Simulation summary

- Ca2MgPd3Sb4 (#115), Y_{Ca} center, 1 out of 8: r²SCAN lattice constant a 4.404 Å, lattice constant c 11.91 Å, mean distance from the doped site to its 16 nearest neighbours 3.514 Å, change in volume per atom -0.378 %
- Al2InN6Sc3 (#47), Hg_{Al} center, 1 out of 8: r²SCAN+D3(BJ)-ATM (remark: doubtful: the moment doesn't fit the electron count, so bands are partly filled on this k-mesh) net spin moment of the cell 0.584 μB, largest spin moment on one atom 0.106 μB